Computed values

Ba2Ta2O7 [Imma], +1.2% shear strain between [001] and [010] / GW (G0W0@HSE06) / calculated smallest direct gap 5.236 eV
Cu2ZnTiS4 [I-42m] / AM05 / bulk modulus 80 GPa
TiNb2Mo3 [Cmm2], +3.6% biaxial strain in the (100) plane / DFT-PBEsol / density of states within about 0.2 eV of the Fermi level 1.061 states/eV per atom / energy relative to the unstrained cell 41.24 meV/atom / mean in-plane stress, positive in tension 10.57 GPa
ordered Zn0.5Cd0.5S0.5Se0.5 [Cm], +0.5% biaxial strain in the (001) plane / DFT-r2SCAN / lattice constant a 15.20 Å / lattice constant b 4.069 Å / lattice constant c 7.069 Å / density 4.974 g/cm³ / mean distance to the nearest neighbour 2.427 Å / shortest distance from S to its first shell of neighbours 2.320 Å